First-principles data

BST50 (R3m, no. 160), ε_biax = -0.8% in the (0001) plane by optB88-vdW → conduction-band effective mass 1.03 m_e